Calculated properties

K-phase YSiO₂N (C2/c), C_N center, 8f site at (0.04, 0.05, 0.87), most favorable growth conditions for the defect | r2SCAN with HSE06 band edges (remark: By its imaginary polar vibration the perfect crystal would distort at 0 K, and these numbers are for the undistorted form) | defect formation enthalpy with the Fermi energy at midgap 2.43 eV
trigonal CaMg₂N₂ (P3̄m1), Nd_Ca center, under the most favorable growth conditions for the defect | r2SCAN with HSE06 band edges (remark: further charges may be stable) | defect formation enthalpy with the Fermi energy at midgap 0.16 eV
Cs2Ac2ZrSe6 (C2/m), Mg on Ac's site, in the growth that favours it most | r2SCAN+rVV10 with HSE06 band edges | defect formation enthalpy with the Fermi energy at midgap 0.68 eV
triclinic BaAg₂SnSeS₃ (P1), V_S center, 1a site (0.56, 0.65, 0.48), most favorable growth conditions for the defect | r2SCAN+rVV10 with HSE06 band edges (remark: further charges may be stable) | defect formation enthalpy with the Fermi energy at midgap 1.00 eV